First-principles data

When monoclinic B2 Cr1 V1 (space group Cm) is calculated with SevenNet-0 (machine-learned potential), the volume per atom is 8.7 Å³ per atom.

When trigonal Ru1 V2 (space group P-3m1) is calculated with MACE-MPA-0 (machine-learned potential) (remark: without LO-TO splitting), the top zone-centre optical mode is 260 cm^-1.